Calculated properties

A nanosheet of molybdenum(IV) selenide (MoSe₂) (two layers, parallel, Se over a hollow) was studied in HSE06@PBE (remark: doubtful), where its electron affinity equals 3.54 eV.

A nanosheet of BiSbSe₂Te (two layers, turned 180°, Se over Se) was studied in HSE, where its calculated smallest direct gap equals 1.382 eV.

trigonal NbWTa₂S₃Te₃Se₂ in P3m1, #156 (2 + 2 superlattice) was studied in rVV10, where its volume equals 23.3 Å³/atom.

A nanosheet of molybdenum(IV) telluride (MoTe₂) (two layers, turned 180°, Te over a hollow) was studied in HSE06@PBE (remark: doubtful: the step to a band edge, which was taken from another method's bands, may not hold here), where its calculated smallest direct gap equals 1.604 eV.

tetragonal CsRbBr₂ in P4/mmm, #123 (3 + 3 superlattice) was studied in GGA-PBE, where its mean electron effective mass equals 0.36 m_e.

trigonal MgZnO₂ in P3m1, #156 (4 + 4 superlattice) was studied in GGA-PBE, where its density equals 4.112 g/cm³, its mean distance to the nearest neighbour equals 1.996 Å, its lattice constant a equals 3.297 Å, its lattice constant c equals 20.88 Å, its mean distance from Zn to its 4 nearest neighbours equals 2.007 Å and its mean distance from Mg to its 4 nearest neighbours equals 1.992 Å.

SiGeO4 in P-421m (2 + 2 superlattice) was studied in rigid-ion Morse (force field), where its volume equals 8.9 Å³/atom.

Within LDA, a nanosheet of MoSSe (two layers, parallel, S over a hollow) (remark: doubtful) is found to have an ionization energy of 4.69 eV.

A nanosheet of VSSe (two layers, parallel, Se over S) was studied in LDA (remark: doubtful), where its work function equals 5.62 eV.

Within HSE, Cd2MnNiO4 in P3m1 (2 + 2 superlattice) (remark: not the ground state) is found to have a net magnetic moment of 0.87 μB/atom.

Within MACE-MPA-0 (machine-learned potential), TaW2 in Fmmm is found to have a formation energy of -0.06 eV/atom.

A nanosheet of BiSbTe₃ (two layers, parallel, Te over Te) was studied in HSE (remark: doubtful), where its ionization energy equals 5.10 eV.

Within GGA-PBE, YBiSc2O6 in P-3m1 (1 + 1 superlattice) is found to have a density of 5.591 g/cm³, a mean distance to the nearest neighbour of 2.132 Å, a lattice constant a of 3.615 Å, a lattice constant c of 12.70 Å, a mean distance from Y to its 6 nearest neighbours of 2.312 Å and a mean distance from Bi to its 6 nearest neighbours of 2.404 Å.

A sheet of PbHgTe2 was studied in rev-vdW-DF2, where its electron affinity equals 4.93 eV.

Within PBE+D3(BJ), tetragonal Ga₂PSb in P-4m2, #115 is found to have a volume of 24.6 Å³/atom.

A nanosheet of ScSbSe₂Te was studied in PBE+D3(BJ) (remark: doubtful), where its electron affinity equals 3.98 eV.

A nanosheet of SnBiSbTe₄ (two layers, turned 180°, Te over a deeper Te) was studied in GGA-PBEsol (remark: doubtful), where its electron affinity equals 4.35 eV.

Within PET-MAD-S 1.6 (machine-learned potential), a nanosheet of cadmium(II) chloride (CdCl₂) (remark: doubtful: it includes the strain energy of another functional's geometry) is found to have a formation energy of -1.37 eV/atom.

tetragonal BaSrMo₂O₆ in P4/mmm, #123 was studied in GGA-PBE, where its volume equals 13.3 Å³/atom.

monoclinic Sn₂SeS₃ in C2, #5 was studied in PET-OMat-S+D3(BJ) (machine-learned potential) (remark: doubtful: it relaxed to a cell whose proportions differ from the given one's by over 8%), where its formation energy equals -0.40 eV/atom.

orthorhombic Fe₂PdPtNi₄ in Pmm2, #25 (1 + 1 superlattice) was studied in GGA-PBEsol, where its mean distance from Pt to its 12 nearest neighbours equals 2.596 Å.

hexagonal FeNiSeTe in P-6m2, #187 (2 + 2 superlattice) was studied in GGA-PBE, where its net magnetic moment equals 0.59 μB/atom.

trigonal Ti₂MoWC₂ in P3m1, #156 (2 + 2 superlattice) was studied in LDA, where its formation energy equals -0.51 eV/atom.

A nanosheet of tungsten disulphide (WS₂) (two layers, turned 180°, S over W) was studied in r2SCAN+rVV10+SOC, where its ionization energy equals 5.45 eV.

A nanosheet of WSSe (two layers, turned 180°, S over Se) was studied in PET-OMat-S+D3(BJ) (machine-learned potential), where its binding energy of the two layers equals 0.383 J/m².

A nanosheet of BiSbSTe₂ (two layers, parallel, Te over Sb) was studied in PBE+D3(BJ), where its lattice constant a equals 4.165 Å, its mean distance to the nearest neighbour equals 2.957 Å, its height between the outermost atoms equals 16.98 Å and its spacing of the two layers' centres equals 10.02 Å.

Within PBE+D3(BJ), Zn2PI in P3m1 is found to have a volume of 25.2 Å³/atom.

Within EAM (force field), hexagonal Co₂AgPd in P-6m2, #187 (2 + 2 superlattice) is found to have a volume of 13.7 Å³/atom.

orthorhombic FeSeS in P2₁2₁2, #18 (2 + 2 superlattice) was studied in PBE+U, where its hole mass (harmonic mean over directions) equals 0.519 m_e.

Within GGA-PBEsol, monoclinic CdHg₂Se₃ in C2, #5 is found to have a lattice constant a of 7.262 Å, a lattice constant b of 4.300 Å, a lattice constant c of 9.744 Å, a density of 8.203 g/cm³, a mean distance to the nearest neighbour of 2.550 Å and a β of the conventional cell of 92.98 °.

hexagonal strontium manganese trioxide (SrMnO₃) in P6₃/mmc, #194 was studied in r²SCAN, where its volume equals 12.4 Å³/atom.

tetragonal PbTiO3 in P4mm was studied in GW (G0W0 from PBE), where its calculated band gap equals 3.77 eV.